DFT results

| formula | symmetry | method | remark | result |
|---|---|---|---|---|
| W2MoSe4Te2 | P3m1, no. 156 | PET-OMat-S (machine-learned potential) | doubtful: it includes the strain energy of another functional's geometry | formation energy -0.43 eV/atom |
| Cu3Mo4 | Fmmm, no. 69 | vdW-DF2 | - | computed band gap 0.00 eV |
| VTi3C3 | Cmcm, no. 63 | GFN1-xTB (tight binding) | - | lowest optical phonon at the zone centre (negative if imaginary) 178.4 cm⁻¹ |
| Hg3Ir2Sc3 | P-62m, no. 189 | MACE-MPA-0 (machine-learned potential) | - | bulk modulus 91 GPa |
| ordered CaAl1.5Ga0.5B2O7 | R3, no. 146 | v2-sregTM | - | computed band gap 4.62 eV |
| CdAu2SiSe4 | Pmn21, no. 31 | r²SCAN | - | electron effective mass 0.50 m_e |
| Pt3CoGeSi3 | Pm, no. 6 | MACE-MPA-0 (machine-learned potential) | - | shear modulus (Hill average) 67.14 GPa; Young's modulus (Hill average) 178.8 GPa; Poisson's ratio (Hill average) 0.331; longitudinal speed of sound in a polycrystal 4.864 km/s; transverse speed of sound in a polycrystal 2.443 km/s; elastic Debye temperature 332.4 K |
| NiGe2 | C2/m, no. 12 | GGA-PBEsol | - | formation energy -0.18 eV/atom |